| formula | system | method | remark | log10(r_net / s⁻¹) per site at 150 °C, competing reactions neglected | log10(r_net / s⁻¹) per site at 250 °C, competing reactions neglected | log10(r_net / s⁻¹) per site at 350 °C, competing reactions neglected |
|---|---|---|---|---|---|---|
| amorphous Si3N4 with 4.3 NH2 and 4.3 NH per nm² | reaction [C11H19O2]* + Ru(tmm)(CO)3 → [C11H19O2]Ru(tmm)(CO)2* + CO (Ru(tmm)(CO)3 = tricarbonyl(trimethylenemethane)ruthenium) at a full inhibitor layer of 2,2,6,6-tetramethyl-3,5-heptanedione (enol) (bound by Hthd + NH2* → C11H19O2* + NH3; 1.7 per nm²), 1.16 nm² cell, gas at 10 Pa | transition-state theory on r2SCAN+rVV10 | not checked against measurements; an unconfirmed saddle; its edge-sharing tetrahedra may be unusually reactive; one patch of a glass that a learned potential made; the slab has a lower form; with estimated vibrations | -25.4 | -20.6 | -17.3 |
| W(110) (clean surface) | reaction [C5H14NSi]* + HfCp(OMe)3 → OMe* + [C5H14NSi]Hf(C5H5)(OMe)2* (HfCp(OMe)3 = (cyclopentadienyl)trimethoxohafnium) at a full inhibitor layer of (dimethylamino)trimethylsilane (bound by SiMe3(NMe2) → SiC5H14N* + ½ H2; 2.0 per nm²), 1.48 nm² periodic slab, gas held at 10 Pa | transition-state theory on optB88-vdW//r2SCAN+rVV10 | not checked against measurements; the product can fall back, so it assumes a further step that takes 1 s; with estimated vibrations | -25.9 | -24.3 | -23.5 |